With LAK + a wind-force scattering model, we obtain for the migration of a substitutional Ga impurity atom into a neighboring V_Nb in Nb (Im-3m) (jump vector (0.5, 0.5, 0.5) in fractional coordinates, jump length 2.86 Å) (remark: the same calculation in r2SCAN missed its lab check; its sign is often wrong in transition metals) an electron-wind coefficient K, the wind's effective charge times the resistivity (negative if pushed along the electron flow) (current along the jump) of 66 μΩ cm. Calculations on an isolated pair of neutral Ni and La atoms (lowest electronic state found, classical scattering by the repulsive part of the potential, by centre-of-mass energy) with scalar-relativistic ωB97M-V (remark: not checked against measurements) yield a momentum-transfer cross section (at 100 eV) of 4.07 Å², a momentum-transfer cross section (at 300 eV) of 2.69 Å², a momentum-transfer cross section (at 1000 eV) of 1.55 Å² and a momentum-transfer cross section (at 3000 eV) of 0.830 Å². With HSE06 (relaxed in HSE06) + transition-state theory with r2SCAN prefactors, we obtain for O-site vacancy in 5:1 Ga:Zn amorphous oxide (cation atomic ratio) (174-atom supercell, sample 1) (remark: a learned potential made the glass; not checked against measurements; corrected for the glass's own relaxation; a lower path may be missing) a log10 of the defect's diffusivity in cm²/s (at 100 °C, Fermi level at the conduction band minimum, with trapping at charge 0) of -34.8, a log10 of the defect's diffusivity in cm²/s (at 200 °C, Fermi level at the conduction band minimum, with trapping at charge 0) of -27.7, a log10 of the defect's diffusivity in cm²/s (at 300 °C, Fermi level at the conduction band minimum, with trapping at charge 0) of -23.1 and a log10 of the defect's diffusivity in cm²/s (at 400 °C, Fermi level at the conduction band minimum, with trapping at charge 0) of -19.9. With DFT-r2SCAN, we obtain for an O atom (neighbours Zn at 1.94 Å (which has 4 O), In at 2.07 Å (5 O), In at 2.11 Å (5 O); 2.54 Å from the defect) at interstitial H (charge -1; as H on metal; nearest metals Ga at 1.6 Å, In at 2.2 Å, Zn at 2.5 Å, In at 3.4 Å and Ga at 3.5 Å) in amorphous InGaZnO_x (In/Ga/Zn molar ratio 1/1/4) (remark: such values missed their lab check; a learned potential made the glass; usually not the lowest form at this charge; includes a lasting rearrangement of the glass) a quadrupole coupling C_Q of ¹⁷O of 3.84 MHz and a field-gradient asymmetry η of 0.59. With r2SCAN+rVV10, we obtain for S-substitutional Sn in freestanding ML 1T-HfS2 (remark: depends on the cell's size; a carrier spreads over the cell; not checked against measurements) a formation energy when neutral (from α-Sn and α-S) of 4.45 eV. Calculations on the gas-phase reaction MoF4(OH) → MoF4 + OH with r2SCAN-D4//PBE0-D3(BJ) (remark: not checked against measurements) yield a bond dissociation enthalpy at 298 K of 354.7 kJ/mol. Calculations on the gas-phase dissociation Si(vinyl)Cl3⁺ → SiCl3⁺ + C2H3 with ωB97M-V//ωB97X-D3(BJ) (remark: not checked against measurements) yield a dissociation energy at 0 K of 2.00 eV. With r2SCAN on HSE06 geometries, we obtain for interstitial N (N(i)) in cubic diamond (C) (charge 0, spin 1/2, about C2v symmetry, nucleus: C with 4 C at 1.52 to 1.55 Å, 2.47 Å from the atom with the most spin, mean of 2 alike) a net spin on the atom (in its Voronoi cell) of 0.002 electrons. With LAK on r2SCAN geometries, we obtain for an O atom (neighbours Ga at 1.93 Å (which has 5 O), Ga at 1.93 Å (5 O), In at 2.09 Å (5 O); 3.69 Å from the defect) at an O vacancy (charge +1; the missing O was bonded to 1 In, 1 Ga and 1 Zn; nearest metals In at 2.3 Å, Zn at 2.3 Å, Ga at 2.6 Å, Zn at 3.2 Å and Ga at 3.6 Å) in amorphous InGaZnO_x (In/Ga/Zn molar ratio 1/3/2) (remark: not checked against measurements; a learned potential made the glass; it may ionize in a larger cell; this form is never the stable one in HSE06) an isotropic ¹⁷O hyperfine coupling of -50.9 MHz, a principal ¹⁷O hyperfine value (smallest in size) of -38.9 MHz, a principal ¹⁷O hyperfine value (middle in size) of -39.5 MHz and a principal ¹⁷O hyperfine value (largest in size) of -74.3 MHz. With LAK + Boltzmann transport with a constant mean free path, we obtain for TiRuSi (Pnma) (structure optimized with r2SCAN, axes chosen so that c > a > b) (remark: the same calculation in r2SCAN missed its lab check; the mean Hall coefficient's sign depends on the scattering that is assumed) an ordinary weak-field Hall coefficient at 295 K (negative if electron-like) (field along a) of 12.1 ×10⁻¹⁰ m³/C, an ordinary weak-field Hall coefficient at 295 K (negative if electron-like) (field along b) of -20.4 ×10⁻¹⁰ m³/C, an ordinary weak-field Hall coefficient at 295 K (negative if electron-like) (field along c) of -25.8 ×10⁻¹⁰ m³/C and an ordinary weak-field Hall coefficient at 295 K (negative if electron-like) (averaged over directions) of -11.4 ×10⁻¹⁰ m³/C. With r2SCAN+rVV10//rev-vdW-DF2, we obtain for CH3C(CH3)N* → CH3C(CH2)N* + H* on the Al-terminated θ-CuAl2(001) surface (remark: the same calculation in rev-vdW-DF2 missed its lab check) an activation barrier from the adsorbed reactant of 1.07 eV. With DFT-r2SCAN, we obtain for GaN (P63mc) with Si on 2.78% of the N sites (1.2×10²¹ cm⁻³) (periodic array of neutral dopants, at the undoped r2SCAN lattice, no spin-orbit coupling) (remark: not checked against measurements; the valence band edge is ill-defined) a calculated mean energy of the second-lowest minority-spin impurity band in the gap (above the valence band edge) of 1.22 eV, a calculated bottom of the second-lowest minority-spin impurity band in the gap (above the valence band edge) of 1.10 eV, a calculated top of the second-lowest minority-spin impurity band in the gap (above the valence band edge) of 1.41 eV, a filling of the second-lowest minority-spin impurity band in the gap of 12 %, a share on Si of the second-lowest minority-spin impurity band in the gap of 22 % and a share on Si's neighbors of the second-lowest minority-spin impurity band in the gap of 28 %. Calculations on an O atom (bonded to 1 Ga and 2 Zn; 3.51 Å from the defect) at an O vacancy holding one H (charge -1; as H on metal; the missing O was bonded to 1 In and 2 Zn; nearest metals Zn at 1.2 Å, In at 1.9 Å, Zn at 2.1 Å, Ga at 3.1 Å and Zn at 3.7 Å) in InGaZnO4 (amorphous, low density, 5.53 g/cm³) with DFT-r2SCAN (remark: such values missed their lab check; a learned potential made the glass; metals trap two of the electrons, and in HSE06 such forms are almost never as stable as charge +1; includes a lasting rearrangement of the glass) yield a quadrupole coupling C_Q of ¹⁷O of 5.38 MHz and a field-gradient asymmetry η of 0.44. With DFT-r2SCAN, we obtain for a Si–Al defect pair (Si(Hf)–Al(Hf)) in ferroelectric orthorhombic HfO2 (charge -3, C1 symmetry, atom: the defect's Si, with 3 O and 1 Hf as neighbours) an on-site force constant (stiffest axis, with all other atoms held) of 30.5 eV/Å², an on-site force constant (middle axis, with all other atoms held) of 25.5 eV/Å² and an on-site force constant (softest axis, with all other atoms held) of 18.7 eV/Å². Calculations on an O atom (bonded to 1 Al at 1.76 Å, 1 Ga at 1.99 Å and 1 In at 2.26 Å; 2.7 Å from the defect's centre; 0.6 Å into the amorphous In3GaZn2O8 from the interface) at an O vacancy (charge 0; 2.8 Å into the amorphous In3GaZn2O8 from the interface) in a stack of a-Al2O3-coated a-In3GaZn2O8 with r2SCAN ΔSCF on HSE06 geometries (remark: atoms' shifts narrowly missed their lab check; one small model of the interface; includes a wider rearrangement of the stack; not converged with the cell's size) yield a core-level O 1s binding-energy shift (relative to the same atom without the defect) of -0.19 eV. With r2SCAN+rVV10, we obtain for a 2-atom Ir cluster on bare ZrN(100) (lowest form found, unreacted with the surface) (remark: this method missed its lab check) a binding energy per atom against isolated adatoms (positive if bound) of 0.29 eV, an energy to detach one atom as an isolated adatom of 0.58 eV, an energy per atom relative to the bulk metal of 1.54 eV and a binding energy per atom against free atoms (positive if bound) of 6.04 eV. With RPBE, we obtain for body-centered cubic Na a lattice constant a of 4.291 Å. Measurements on it find a = 4.29 Å (bcc, 298 K). With r2SCAN with semicore states, we obtain for a Zn atom (bonded to 4 O at 1.91 to 2.09 Å) in amorphous InGaZnO_x (In/Ga/Zn molar ratio 1/1/2) (quenched sample no. 2, free of defects) (remark: such values missed their lab check; a learned potential made the glass; the sign means little, as η is near 1) a quadrupole coupling C_Q of ⁶⁷Zn of 29.9 MHz. With r2SCAN+rVV10, we obtain for monolayer WS2 with an adsorbed Co_2 cluster (most stable cluster geometry obtained, surface reaction not included) (remark: this method missed its lab check; rests on an intact structure that is metastable against reacting with the surface) a binding energy per atom against isolated adatoms (positive if bound) of 0.21 eV, an energy to detach one atom as an isolated adatom of 0.42 eV and a binding energy per atom against free atoms (positive if bound) of 2.35 eV. With DD-RSH-CAM, we obtain for Na substituting for Ga (Na(Ga)) in corundum-type Ga2O3 an emission width at 300 K (electron capture at charge -1) of 0.76 eV. With r2SCAN ΔSCF on r2SCAN+rVV10 geometries, we obtain for a C atom (in CH3Al; bonded to 3 H and Al) of reacted AlHMe2 (split into CH4Al (on Ru) and CH3 (on Ru)) on bare Ru(0001) slab (adsorption density 0.99 nm⁻²) (remark: not checked against measurements; other products may be lower) a core-level C 1s binding-energy shift (relative to C bonded to 3 H and Al in gaseous AlHMe2, after adding the adsorbate-free surface's work function) of -1.27 eV, an initial-state part of the C 1s shift (relative to C bonded to 3 H and Al in gaseous AlHMe2, after adding the adsorbate-free surface's work function) of 0.74 eV and a final-state (screening) part of the C 1s shift (relative to C bonded to 3 H and Al in gaseous AlHMe2, after adding the adsorbate-free surface's work function) of -2.01 eV. With transition-state theory on rev-vdW-DF2//r2SCAN+rVV10, we obtain for the reaction Mo(NMe2)4 → Mo(NMe2)3* + NMe2* (Mo(NMe2)4 = tetrakis(dimethylamido)molybdenum) at a full inhibitor layer of (dimethylamino)trimethylsilane (bound by SiMe3(NMe2) → SiC5H14N* + ½ H2; 2.0 per nm²), less one molecule per cell, on W(110) (clean surface) (10 Pa gas pressure, 1.48 nm² cell) (remark: not checked against measurements; the product can fall back, so it assumes a further step that takes 1 s; with estimated vibrations) a log10 of the net rate per site in s⁻¹, ignoring competing reactions (150 °C) of -2.6, a log10 of the net rate per site in s⁻¹, ignoring competing reactions (250 °C) of -1.9 and a log10 of the net rate per site in s⁻¹, ignoring competing reactions (350 °C) of -1.4. With r2SCAN+rVV10, we obtain for the removal of one surface atom as GeF4(g) on Si0.5Ge0.5(100)-(2×1), with one H on each dimer atom, after adsorbing 3.3 HF per nm² (simulation cell with a 1.23 nm² cross-section parallel to the surface) (remark: not checked against measurements; a rebuilt layer, which a real surface needn't reach; an upper bound; one random arrangement of the alloy) a removal energy (at the easiest site found, with any ligands taken from the surface) of 6.31 eV. With rev-vdW-DF2 with HSE06 band edges, we obtain for interstitial B (B(i)) in 2H-MoSe2 (μ_i = μ_i(pure element) for every species) (remark: a lower state may be missing; not checked against measurements) a formation energy with Fermi level in mid gap of 2.67 eV and a most stable charge with Fermi level in mid gap of 0.00 e.